First-principles data

crystal & system & theory & remark & result \\
\hline
clean monoclinic ZrO2(001) surface & etch step Cl2(g) → Cl (on 1 O and 2 Zr) + Cl (on 1 Zr) (Cl2 breaking its Cl-Cl bond), supercell cross-section 1.07 nm² & r2SCAN+rVV10 & the molecule's bond ends only stretched, and its full parting wasn't followed; the surface is metastable, as it has a lower form & ΔZPE_rxn (separated reactants → product) 0.03 eV \\
Si0.5Ge0.5(100)-(2×1), with one Cl on each dimer atom & etch step (*Si)SiCl3 + HCl(g) → *SiH + SiCl4(g) (HCl breaking the last Si-Si back bond; once the site has reacted with 2 HCl), at the Si that starts bonded to Cl at 2.04, Cl at 2.04, Cl at 2.04 and Si at 2.38 Å, whose 2.38 Å bond breaks, 1.22 nm² cell & r2SCAN+rVV10 & includes the strain of a crowded layer; may include the relief of strain in an etched pit; one random arrangement of the alloy & ΔE_ZPE (separated reactants → separated products) 0.04 eV \\
a-SnO2 & reaction Sn-O + HBr → Sn-Br + H-O of one molecule with one Sn-O bond, single 2.23 Å bond picked for low TS energy, attacked Sn 6-fold coordinated by O, leaving O 3-fold coordinated by Sn with its other bonds at 99° and 147° to this one & r2SCAN+rVV10 & a learned potential made the glass; other bonds change too; the molecule splits at another bond first; the energy may include a settling of the glass & reaction-energy zero-point correction ΔZPE (free gas and pristine glass as reference) 0.18 eV \\
fluorinated wurtzite ZnO(0001) at a bridging F density of 5.6 per square nanometre & etch step *ZnF + *O + HF(g) + HF(g) → *ZnF-F + *O-H + HF(g), where F is shared with Zn and Zn (HF splitting its H-F bond over ZnF and O, with a second HF as the proton's relay), site with one O initially coordinated to four Zn (1.95, 2.01, 2.04, 2.05 Å), 1.08 nm² surface cell & r2SCAN+rVV10 & the polar slab has an unscreened field & ΔE_ZPE (separated reactants → separated products) 0.11 eV \\
hydrogenated silicon-rich silicon nitride (SRN, a-SiN:H, H atomic fraction 13%) represented by Si52N56H16 & reaction Si-N + HBr → Si-Br + H-N of one molecule with one Si-N bond, at one 1.73 Å bond picked as typical, with the attacked Si bonded to 1 H and 3 N, and the leaving N to 1 H and 2 Si at angles of 107° and 149° to the bond & r2SCAN+rVV10 & the glass is a bond-switching model; the molecule falls apart with no barrier; the attacked bond doesn't fully break & reaction-energy zero-point correction ΔZPE (free gas and pristine glass as reference) 0.19 eV \\
a-La2Si2O7 & reaction Si-O + H2 → Si-H + H-O of one molecule with one Si-O bond, for a representative 1.61 Å bond between the Si under attack (bound to 4 O) and the leaving-group O (bound to 1 Si and 2 La, at 100° and 143° to the bond) & r2SCAN+rVV10 & a learned potential made the glass; other bonds change too; the attacked bond doesn't fully break & reaction-energy zero-point correction ΔZPE (free gas and pristine glass as reference) 0.22 eV \\